Calculated properties

film of hexagonal NbSe2(0001) on tetragonal ZnP2(001); r2SCAN+rVV10 with HSE06 band edges (remark: this method failed a lab check: a barrier's change between two metals on one substrate); n-type Schottky barrier: 1.28 eV; p-type Schottky barrier: 0.848 eV
film of rhombohedral Bi3Se4(0001) on rhombohedral InGaZnO4(11-20); r2SCAN+rVV10 with HSE06 band edges (remark: this method failed a lab check: a barrier's change between two metals on one substrate); n-type Schottky barrier: 1.16 eV; p-type Schottky barrier: 1.83 eV